Calculations on Bi2La [Cmce] (at the lattice parameters of YBi2) with PBEsol yield a N(E) within ~0.4 eV of EF of 0.423 states/eV per atom.
With r2SCAN, we obtain for SnTe2 [Fd-3m] ((001) plane strained biaxially by -3%) a N(E) within ~0.4 eV of EF of 0.535 states/eV per atom.
Calculations on ordered Sn0.5Ge0.5 [Pm] (+2.25% shear, axes [010] and [001]) with vdW-DF-cx yield a N(E) within ~0.4 eV of EF of 0.088 states/eV per atom, a strain energy per atom of 1.224 meV per atom and a shearing stress of 0.570 GPa.
Calculations on δ3-MoN (+2% [0001] uniaxial strain, lateral dimensions fixed) with WC yield a N(E) within ~0.4 eV of EF of 0.431 states/eV per atom.
Calculations on AlNb3C2 [P63/mmc] with r2SCAN yield a N(E) within ~0.4 eV of EF of 0.264 states/eV per atom.
Calculations on TiNbVN3 [C2/c] with PBEsol yield a N(E) within ~0.4 eV of EF of 0.554 states/eV per atom.
Calculations on ordered TaW0.5Mo0.5S4 [Cm] (+4.5% shear, axes [010] and [100]) with r2SCAN yield a N(E) within ~0.4 eV of EF of 0.386 states/eV per atom.
Calculations on Zn7Nb6 [R-3m] ((0001) plane strained biaxially by -3%) with PBEsol yield a N(E) within ~0.4 eV of EF of 0.623 states/eV per atom.